DFT results

Compound; Case; Method; Remark; VBM of the upper half of the slab vs. vacuum [eV]; LUMO level of the upper half of the slab relative to vacuum [eV]
Ge(110), each top Ge atom capped by one H, after adsorption of 4.4 HCl nm⁻²; 1.36 nm² cell; HSE06//r²SCAN+rVV10; "a rebuilt layer, which a real surface needn't reach; r2SCAN+rVV10 missed its lab check on level shifts"; -5.68; -4.05